Computed values

At the DFT (r2SCAN) level, Zr3Si2/Si(001), with Sc segregation shows a γ_int of 0.51 J m⁻².
At the DFT (r2SCAN) level, ScRu on c-BN(001) shows a γ_int of 2.73 J m⁻².
At the DFT (r2SCAN) level, CoSi/ZnO(10-10) shows a γ_int of 1.24 J m⁻².
According to DFT (r2SCAN), Er3Si5/ZnTe(001) has a γ_int of 0.19 J m⁻².
According to DFT (r2SCAN), TaPt2/SiGe(001) has a γ_int of 0.46 J m⁻².
At the DFT (r2SCAN) level, V2C on InP(001) shows a γ_int of 0.84 J m⁻².
According to DFT (r2SCAN), ZrB12/4H-SiC(0001) has a γ_int of 1.38 J m⁻².
At the DFT (r2SCAN) level, Y/GaSb(001) shows a γ_int of -2.45 J m⁻².
At the DFT (r2SCAN) level, TiGa3 on AlN(10-10) shows a γ_int of 2.12 J m⁻².
At the DFT (r2SCAN) level, Ru2Si on Si(111), with segregated O shows a γ_int of -1.00 J m⁻².
At the DFT (r2SCAN) level, Nb3In on Ge(001) shows a γ_int of 0.40 J m⁻².
According to DFT (r2SCAN), Rh2Si/AlGaAs2(001) has a γ_int of 1.01 J m⁻².
According to DFT (r2SCAN), CaGe2/Si(111) has a γ_int of -0.20 J m⁻².
According to DFT (r2SCAN), Ru/GaSb(110) has a γ_int of 1.01 J m⁻².
At the DFT (r2SCAN) level, MoPt2Si3/ZnTe(110) shows a γ_int of 1.11 J m⁻².
At the DFT (r2SCAN) level, MgAg/4H-SiC(000-1) shows a γ_int of 1.93 J m⁻².
According to DFT (r2SCAN), Ti4P3/β-Ga2O3(001) has a γ_int of -1.18 J m⁻².
According to DFT (r2SCAN), ErAu/α-Ga2O3(0001) has a γ_int of -4.68 J m⁻².
According to DFT (r2SCAN), ZrW2 on ZnO(000-1) has a γ_int of -3.69 J m⁻².
At the DFT (r2SCAN) level, HfGe2/SiGe(110) shows a γ_int of 1.08 J m⁻².
According to DFT (r2SCAN), La5Si3 on Si(001), with segregated Ge has a γ_int of -0.02 J m⁻².
According to DFT (r2SCAN), InBi/β-Ga2O3(100) has a γ_int of 1.11 J m⁻².
At the DFT (r2SCAN) level, V3B2 on c-BN(001) shows a γ_int of 3.99 J m⁻².
According to DFT (r2SCAN), YIr/CdZnTe2(110) has a γ_int of -0.40 J m⁻².